Calculated properties

* rosiaite-type manganese antimonate, start: r²SCAN: spin-polarised G0W0 from r2SCAN r²SCAN-based G₀W₀ offset of the lowest unoccupied d level above the conduction band edge 2.97 eV
* MnNbO3 in P-1, start: r²SCAN: spin-polarised G0W0 from r2SCAN r²SCAN-based G₀W₀ offset of the lowest unoccupied d level above the conduction band edge 0.00 eV
* orthorhombic cobalt chromate (CoCrO4) in Cmcm, start: r²SCAN: spin-polarised G0W0 from r2SCAN r²SCAN-based G₀W₀ offset of the lowest unoccupied d level above the conduction band edge 0.00 eV
* orthorhombic iron phosphate (FePO4) in C2221, start: r²SCAN: spin-polarised G0W0 from r2SCAN r²SCAN-based G₀W₀ offset of the lowest unoccupied d level above the conduction band edge 0.00 eV
* β-manganese dioxide in P42/mnm, start: r²SCAN: spin-polarised G0W0 from r2SCAN r²SCAN-based G₀W₀ offset of the lowest unoccupied d level above the conduction band edge 0.00 eV
* orthorhombic chromium(II) orthosilicate (Cr2SiO4) in Fddd: spin-polarised G0W0 from r2SCAN r²SCAN-based G₀W₀ offset of the lowest unoccupied d level above the conduction band edge 0.00 eV
* LaCu2O4 in C2/c, start: r²SCAN: spin-polarised G0W0 from r2SCAN r²SCAN-based G₀W₀ offset of the lowest unoccupied d level above the conduction band edge 0.00 eV
* orthorhombic LiMnCrO4 in Imma, start: r²SCAN: spin-polarised G0W0 from r2SCAN r²SCAN-based G₀W₀ offset of the lowest unoccupied d level above the conduction band edge 0.00 eV
* orthorhombic Cd2CoO4 in Fddd, start: r²SCAN: spin-polarised G0W0 from r2SCAN r²SCAN-based G₀W₀ offset of the lowest unoccupied d level above the conduction band edge 0.00 eV
* MnSn(BO3)2 in R-3, start: r²SCAN: spin-polarised G0W0 from r2SCAN r²SCAN-based G₀W₀ offset of the lowest unoccupied d level above the conduction band edge 1.76 eV
* triclinic FePdF5 in P-1, start: r²SCAN: spin-polarised G0W0 from r2SCAN r²SCAN-based G₀W₀ offset of the lowest unoccupied d level above the conduction band edge 0.00 eV
* 2H-barium manganite in P63/mmc, start: r²SCAN: spin-polarised G0W0 from r2SCAN r²SCAN-based G₀W₀ offset of the lowest unoccupied d level above the conduction band edge 0.00 eV
* FeOF in Pmn21, start: r²SCAN: spin-polarised G0W0 from r2SCAN r²SCAN-based G₀W₀ offset of the lowest unoccupied d level above the conduction band edge 0.00 eV
* spinel MnFe2O4 in Fd-3m, start: r²SCAN: spin-polarised G0W0 from r2SCAN r²SCAN-based G₀W₀ offset of the lowest unoccupied d level above the conduction band edge 0.00 eV
* rhombohedral CrRh2VO6 in R3, start: r²SCAN: spin-polarised G0W0 from r2SCAN r²SCAN-based G₀W₀ offset of the lowest unoccupied d level above the conduction band edge 0.00 eV
* triclinic CuMn(CO3)2 in P-1, start: r²SCAN: spin-polarised G0W0 from r2SCAN r²SCAN-based G₀W₀ offset of the lowest unoccupied d level above the conduction band edge 0.00 eV
* orthorhombic chromium tantalate (CrTaO4) in Cmmm, start: r²SCAN: spin-polarised G0W0 from r2SCAN r²SCAN-based G₀W₀ offset of the lowest unoccupied d level above the conduction band edge 0.00 eV
* monoclinic lithium nickel oxide (LiNiO2) in P21/c, start: r²SCAN: spin-polarised G0W0 from r2SCAN r²SCAN-based G₀W₀ offset of the lowest unoccupied d level above the conduction band edge 0.00 eV
* rhombohedral TiVMo2O6 in R3, start: r²SCAN: spin-polarised G0W0 from r2SCAN r²SCAN-based G₀W₀ offset of the lowest unoccupied d level above the conduction band edge 0.00 eV
* orthorhombic lithium manganese oxide (LiMn2O4) in Imma, start: r²SCAN: spin-polarised G0W0 from r2SCAN r²SCAN-based G₀W₀ offset of the lowest unoccupied d level above the conduction band edge 0.00 eV
* O'3-sodium nickel oxide, start: r²SCAN: spin-polarised G0W0 from r2SCAN r²SCAN-based G₀W₀ offset of the lowest unoccupied d level above the conduction band edge 0.00 eV
* SrMnO3 in Pm-3m, start: r²SCAN: spin-polarised G0W0 from r2SCAN r²SCAN-based G₀W₀ offset of the lowest unoccupied d level above the conduction band edge 0.00 eV
* rhombohedral CdMn3O4 in R-3m, start: r²SCAN: spin-polarised G0W0 from r2SCAN r²SCAN-based G₀W₀ offset of the lowest unoccupied d level above the conduction band edge 3.05 eV